First-principles data

crystal	space group	system	theory	remark	result
orthorhombic Ti2SeS	Pmm2	(010) plane strained biaxially by +2.4%	r2SCAN meta-GGA	doubtful	D(E) averaged from about 0.2 eV below to about 0.2 eV above E_F 0.158 states/eV per atom
L10 NiZn	P4/mmm	+0.5% uniaxial strain along [110]	r2SCAN meta-GGA	-	D(E) averaged from about 0.2 eV below to about 0.2 eV above E_F 0.289 states/eV per atom
Ti2CN	R-3m	+1% biaxial strain in the (0001) plane	r2SCAN meta-GGA	-	D(E) averaged from about 0.2 eV below to about 0.2 eV above E_F 0.320 states/eV per atom; average v_F 6.118 10⁵ m/s; E_strain 3.599 meV atom⁻¹; average in-plane stress (tensile positive) 5.986 GPa
hexagonal Ni4GePt	P-6m2	at the lattice parameters of Ni4GeSi	LDA (VWN)	-	D(E) averaged from about 0.2 eV below to about 0.2 eV above E_F 1.152 states/eV per atom